When a Mg_i center in zinc-blende CdTe is calculated with r2SCAN+rVV10, the Bader charge of the Mg atom (defect charge +2) is 1.62 e.